MVS gives Ba5Sb2OSe [P4/mmm, #123] a conduction-band effective mass of 0.30 m_0.
r2SCAN meta-GGA gives Cd6MgZnS6Se2 [Fmm2, #42] a conduction-band effective mass of 0.16 m_0.
As measured, unstrained Nb2O5 (phase not stated) has an electron mass of 3 m_e (density-of-states). HSE06 hybrid DFT gives N-Nb2O5 [C2/m] (-2% biaxial strain in the (001) plane) a conduction-band effective mass of 0.75 m_0.
vdW-DF-C09 gives SrO2 [Pa-3, #205] a conduction-band effective mass of 1.64 m_0.
DFT (PBEsol) gives Ba2YNbO6 [Fm-3m, #225] ([111] axis strained uniaxially by +1%) (remark: doubtful) a conduction-band effective mass of 0.66 m_0.
r2SCAN+rVV10+SOC predicts that C10H22MnN4O16P4 [P-1, #2] (remark: doubtful) has a conduction-band effective mass of 7.39 m_0.
r2SCAN meta-GGA gives Ag2AlBiO4 [P2/m] a conduction-band effective mass of 0.67 m_0.
r2SCAN meta-GGA predicts that Ge2H12B2N2 [P21/c, #14] has a conduction-band effective mass of 0.75 m_0.
DFT-LDA gives Zn5SeTe4 [Cm] (+2% uniaxial strain along [001]) a conduction-band effective mass of 0.08 m_0.
SCAN+rVV10 gives Pb4ZnSeTe4 [I4/mmm, #139] a conduction-band effective mass of 0.23 m_0.
r2SCAN meta-GGA gives Hg3Zn3Se4Te2 [Cm] (remark: doubtful: the gap is so narrow that the bands may be inverted) a conduction-band effective mass of 0.04 m_0.
rVV10 predicts that C10H12P2O4 [P-1, #2] (0.5 GPa) has a conduction-band effective mass of 1.55 m_0.
r2SCAN meta-GGA gives Al3PAsSb [P3m1] a conduction-band effective mass of 0.38 m_0.
MS-PBEl gives SrBi2O6 [P-31m, #162] (5 GPa) a conduction-band effective mass of 0.41 m_0.
mTASK gives Au2GeSe3 [Cmc21, #36] a conduction-band effective mass of 0.43 m_0.
r2SCAN meta-GGA predicts that KYSiSe2S2 [P21, #4] (remark: doubtful) has a conduction-band effective mass of 1.32 m_0.
DFT (PBEsol) predicts that K2MoOCl5 [I4mm, #107] ([100] axis strained uniaxially by -1%) (remark: doubtful) has a conduction-band effective mass of 1.57 m_0.
r2SCAN meta-GGA gives In3Al2P3Sb2 [Imm2, #44] ([100] axis strained uniaxially by +1%) a conduction-band effective mass of 0.11 m_0.
BLYP predicts that ZnSnBr6 [R-3, #148] has a conduction-band effective mass of 0.31 m_0.
vdW-DF-cx predicts that CdCN2 [R-3m, #166] (under biaxial strain of -2.4% in the (0001) plane, other dimensions fixed) has a conduction-band effective mass of 0.71 m_0.
r2SCAN meta-GGA predicts that Rb2TeSeS4 [P1, #1] ([001] axis strained uniaxially by -2.4%) has a conduction-band effective mass of 0.88 m_0.
r2SCAN meta-GGA predicts that InAl2Sb3 [Imm2, #44] (remark: doubtful) has a conduction-band effective mass of 0.17 m_0.
rev-vdW-DF2 predicts that GaB3N4 [Imm2, #44] (2 GPa) has a conduction-band effective mass of 0.48 m_0.
TASK gives SnZn4Se5 [I-4m2, #119] a conduction-band effective mass of 0.66 m_0.
DFT-LDA gives CaPdO3 [P63/mmc] (at 8 GPa) a conduction-band effective mass of 0.79 m_0.
DFT (PBEsol) gives ordered Cs0.5Na0.5Br [P4/nmm, #129] (biaxially strained by +0.75% in the (001) plane) a conduction-band effective mass of 0.35 m_0.
r2SCAN+rVV10 gives ordered AlSe0.5S0.5 [R3m, #160] a conduction-band effective mass of 0.49 m_0.
DFT (PBEsol) predicts that Ca4Ga6O12S [I-43m] has a conduction-band effective mass of 0.42 m_0.
Experiment gives SnO2 (P42/mnm) an electron mass of 0.3 m_e (density-of-states). r2SCAN meta-GGA gives SnO2 [Fd-3m, #227] a conduction-band effective mass of 0.34 m_0.
HISS gives C20H16 [P-1, #2] (1.5 GPa) (remark: doubtful) a conduction-band effective mass of 3.27 m_0.
r2SCAN meta-GGA gives Al2B4As3PSb2 [Cm, #8] ([010] axis strained uniaxially by -1.5%) a conduction-band effective mass of 0.30 m_0.
DFT-LDA gives Na2AgTlF6 [R3, #146] (biaxially strained by -1% in the (11-20) plane) a conduction-band effective mass of 0.56 m_0.